Calculated properties

Task: estimate the HSE06 result for Fe incorporated on the Ru sublattice in Ta6VRu in I4/mmm (1 in 4).
Answer: density of states N(E) averaged over approximately E_F ± 0.4 eV 0.782 states/eV per atom

Q: What does r2SCAN-L give for Au incorporated on the Cu sublattice in SrCuGe in P4/nmm (1 in 8)?
A: The density of states N(E) averaged over approximately E_F ± 0.4 eV is 0.516 states/eV per atom.

Q: What does v2-sregTM give for Zn incorporated on the Mo sublattice in AlB2-type MoB2 (1 in 8)?
A: The density of states N(E) averaged over approximately E_F ± 0.4 eV is 0.441 states/eV per atom.

Task: estimate the r2SCAN+D3(BJ)-ATM result for a neutral Si-on-C antisite (site 4 of 6) in Ge5Si3C6 in P1 (28-atom cell).
Answer: density of states N(E) averaged over approximately E_F ± 0.4 eV 0.095 states/eV per atom

Q: What does HSE06 give for V4AuC3 in P6_3/mmc?
A: The density of states N(E) averaged over approximately E_F ± 0.4 eV is 0.387 states/eV per atom, the arithmetic mean of the Voigt and Reuss shear moduli is 116.4 GPa, the VRH Young's modulus is 303.1 GPa, the elastic constant C11 is 482.4 GPa, the elastic constant C12 is 180.9 GPa and the elastic constant C13 is 141.0 GPa.

Task: estimate the HSE06 result for Ca incorporated on the Sr sublattice in Sr2Cu3InSn4 in C222 (1 in 6).
Answer: density of states N(E) averaged over approximately E_F ± 0.4 eV 0.226 states/eV per atom

Q: What does HSE03 give for a neutral Pt vacancy (next to 10 Pt) in Pt8Ag in I4/mmm (27-atom cell)?
A: The density of states N(E) averaged over approximately E_F ± 0.4 eV is 0.884 states/eV per atom.

Task: estimate the PBEsol result for N incorporated on the P sublattice in ordered ScP0.5As0.5 in R-3m (1 in 13).
Answer: density of states N(E) averaged over approximately E_F ± 0.4 eV 0.168 states/eV per atom

Task: estimate the HSE06 result for Zn incorporated on the Cu sublattice in TiCuAl in I4mm (1 in 9).
Answer: density of states N(E) averaged over approximately E_F ± 0.4 eV 0.447 states/eV per atom

Task: estimate the LDA result for Al incorporated on the Sn sublattice in SnZrNb2S8 in P3m1 (1 in 4).
Answer: density of states N(E) averaged over approximately E_F ± 0.4 eV 0.425 states/eV per atom

Task: estimate the HSE06 result for Ag substituting for Pd (site 2 of 3) in SrPd12 in Immm (1 in 24).
Answer: density of states N(E) averaged over approximately E_F ± 0.4 eV 0.821 states/eV per atom

Q: What does SCAN+rVV10 give for TaIrSi in Pnma?
A: The density of states N(E) averaged over approximately E_F ± 0.4 eV is 0.270 states/eV per atom.

Q: What does optPBE-vdW give for Nb incorporated on the Hf sublattice in HfSe3 in P2_1/m (1 in 8)?
A: The density of states N(E) averaged over approximately E_F ± 0.4 eV is 0.185 states/eV per atom.

Q: What does mBEEF give for P incorporated on the As sublattice in Nb2BAs in P6_3/mmc (1 in 8)?
A: The density of states N(E) averaged over approximately E_F ± 0.4 eV is 0.281 states/eV per atom.

Q: What does PBEsol give for Co4CuAl5 in P4/mmm?
A: The density of states N(E) averaged over approximately E_F ± 0.4 eV is 0.432 states/eV per atom.

Q: What does PBEsol give for VOF in P4_12_12?
A: The density of states N(E) averaged over approximately E_F ± 0.4 eV is 0.642 states/eV per atom, the spin polarisation of the electronic states near the Fermi level is 99.98 % and the largest local spin magnetic moment μ_spin is 1.585 μ_B.

Q: What does r2SCAN+rVV10 give for MgZr2N in R3m?
A: The density of states N(E) averaged over approximately E_F ± 0.4 eV is 0.572 states/eV per atom.

Q: What does PBEsol give for a neutral Pd vacancy (site 1 of 4) in TaPd9Zn2 in P4/mmm (48-atom cell)?
A: The density of states N(E) averaged over approximately E_F ± 0.4 eV is 0.725 states/eV per atom.

Q: What does PBEsol give for Hf2PdAu3 in P4mm?
A: The density of states N(E) averaged over approximately E_F ± 0.4 eV is 0.313 states/eV per atom.

Q: What does r2SCAN give for Sn incorporated on the Bi sublattice in CaCuBi in P4/nmm (1 in 8)?
A: The density of states N(E) averaged over approximately E_F ± 0.4 eV is 0.157 states/eV per atom.

Task: estimate the r2SCAN+D3(BJ)-ATM+SOC result for Sn substituting for Al (4-fold site) in Sr3Pd2Al9 in Immm (3.7% Sn) (remark: doubtful: the cells may differ in a second way, such as a distortion that only some of them made, so their differences needn't come from the stated change).
Answer: density of states N(E) averaged over approximately E_F ± 0.4 eV 0.350 states/eV per atom

Task: estimate the r2SCAN+D3(BJ) result for hexagonal YSi2.
Answer: density of states N(E) averaged over approximately E_F ± 0.4 eV 0.497 states/eV per atom

Task: estimate the r2SCAN result for Cu incorporated on the Rh sublattice (14-fold site) in Rh3NiAl4 in P4/mmm (1 in 12).
Answer: density of states N(E) averaged over approximately E_F ± 0.4 eV 0.337 states/eV per atom

Task: estimate the PBEsol result for ordered Sr4Te0.5Se2.5 in C2/m.
Answer: density of states N(E) averaged over approximately E_F ± 0.4 eV 0.297 states/eV per atom and energy of mixing ΔE_mix (reference states: Sr4Te3 and Sr4Se3, both in space group R-3m) 10.17 meV atom⁻¹

Task: estimate the r2SCAN result for NbPd8 in I4/mmm.
Answer: density of states N(E) averaged over approximately E_F ± 0.4 eV 0.773 states/eV per atom

Task: estimate the r2SCAN+SOC result for Au incorporated on the Ir sublattice in ScIr2In in P4/mmm (1 in 16).
Answer: density of states N(E) averaged over approximately E_F ± 0.4 eV 0.272 states/eV per atom

Task: estimate the mBEEF result for Ti3Ag2 in I4/mmm.
Answer: density of states N(E) averaged over approximately E_F ± 0.4 eV 1.058 states/eV per atom

Task: estimate the BEEF-vdW result for neutral antisite Zn on the Y sublattice in Y2Pt3ZnGa4 in P-4m2 (30-atom cell).
Answer: density of states N(E) averaged over approximately E_F ± 0.4 eV 0.483 states/eV per atom

Task: estimate the TASK result for HfFeGa5 in P4/mmm.
Answer: density of states N(E) averaged over approximately E_F ± 0.4 eV 0.337 states/eV per atom

Task: estimate the MS1 result for neutral interstitial H in TaNb2Mn3 in P4/mmm (24-atom cell).
Answer: density of states N(E) averaged over approximately E_F ± 0.4 eV 0.344 states/eV per atom

Task: estimate the optB88-vdW result for neutral antisite Pd on the Ir sublattice in IrPt4Pd3 in C2/m (32-atom cell).
Answer: density of states N(E) averaged over approximately E_F ± 0.4 eV 1.505 states/eV per atom

Task: estimate the PBEsol result for Li incorporated on the Zn sublattice in Au7Zn in Fm-3m (1 in 4).
Answer: density of states N(E) averaged over approximately E_F ± 0.4 eV 0.307 states/eV per atom